* Si2CGe(11-20) surface (P3m1, No. 156), 6.8 Å thick film: DFT (PBEsol) surface energy 0.45 J m⁻²
* Al5GaN6(10-10) surface (P31m, No. 157), 4.7 Å thick film: DFT-LDA (remark: doubtful: it includes the strain energy of another functional's geometry) surface energy 2.64 J m⁻²
* PbSi2Ge3(010) surface (Imm2, No. 44), 6.1 Å thick film: PET-OMat-S (machine-learned potential) surface energy 0.84 J m⁻²
* NbP (niobium phosphide) (I4_1md, No. 109), (110) surface plane, 4.7 Å thick film: PET-MAD-S 1.6+D3(BJ) (machine-learned potential) surface energy 2.48 J m⁻²
* RuPtGeSi (P21), (001) surface, 4.9 Å film: PET-OMat-S (machine-learned potential) surface energy 1.06 J m⁻²
* orthorhombic nickel germanide(100) surface, 5.3 Å thick film: DFT (PBEsol) surface energy 1.82 J m⁻²
* L10 iron palladium(110) surface, 7.7 Å thick film: DFT (PBE) surface energy 1.78 J m⁻²
* NbTiN2(11-20) surface (P-6m2, No. 187), 4.4 Å thick film: MACE-MPA-0 (machine-learned potential) surface energy 2.51 J m⁻²
* awaruite (Ni3Fe), (111) surface plane, 8.1 Å thick film: MACE-MPA-0 (machine-learned potential) surface energy 2.30 J m⁻²
* ordered NbAs0.5P0.5(100) surface (Imm2, No. 44), 8.5 Å thick film: revPBE (remark: doubtful: it includes the strain energy of another functional's geometry) surface energy 2.21 J m⁻²
* fluorite CdF2 (Fm-3m), (110) surface, 9.7 Å film: DFT (PBEsol) (remark: doubtful: it includes the strain energy of another functional's geometry) surface energy 0.61 J m⁻²
* CoNiGe2 (Pmc21), (010) surface, 11.9 Å film: PET-OMat-S (machine-learned potential) surface energy 1.77 J m⁻²
* wurtzite cadmium telluride(11-20) surface, 11.7 Å thick film: RPBE+D3 (remark: doubtful: it includes the strain energy of another functional's geometry) surface energy 0.25 J m⁻²
* ordered NiGe0.5Si0.5(010) surface (P2_1/m, No. 11), 10.1 Å thick film: PET-OMat-S (machine-learned potential) surface energy 1.50 J m⁻²
* CuAl2-type diiron boride(101) surface, 8.0 Å thick film: DFT (PBEsol) surface energy 3.12 J m⁻²
* h-magnesia(10-10) surface (P6_3/mmc, No. 194), 18.1 Å thick film: DFT-LDA (remark: doubtful: it includes the strain energy of another functional's geometry) surface energy 1.35 J m⁻² [experiment: MgO (Fm-3m): surface energy = 1.2 J/m² (single crystal, solid-vapour)]
* PdBiSb (P-1), (001) surface, 12.6 Å film: PET-OMat-S (machine-learned potential) surface energy 0.26 J m⁻²
* PtK2H4(100) surface (I4/mmm, No. 139), 14.2 Å thick film: DFT (PBEsol) surface energy 0.25 J m⁻²
* TiNbC (P3m1), (11-20) surface, 7.6 Å film: PET-OMAD-S (machine-learned potential) surface energy 2.97 J m⁻²
* beta-potassium bismuth sulfide(11-20) surface, 12.3 Å thick film: SevenNet-l3i5+D3(BJ) (machine-learned potential) surface energy 0.50 J m⁻²
* FeB-type YNi (Pnma), (001) surface, 5.4 Å film: DFT (PBEsol) surface energy 1.36 J m⁻²
* HFeSe2(100) surface (Pnma, No. 62), 11.9 Å thick film: SevenNet-0 (machine-learned potential) surface energy 0.19 J m⁻²
* anatase-type zirconium oxide(001) surface, 8.0 Å thick film: PET-OMAD-S (machine-learned potential) surface energy 1.21 J m⁻² [experiment: ZrO2 (amorphous): mean surface energy = 0.7 J/m² (surface enthalpy, derived from experimental data)]
* ScKRb2H6(110) surface (Fm-3m, No. 225), 13.0 Å thick film: PET-MAD-S 1.6 (machine-learned potential) surface energy 0.38 J m⁻²